{"formula": "GeSi3C3Sn", "sg": "No. 38", "xc": "DFT-PBEsol", "volume [Å³/atom]": 13.9}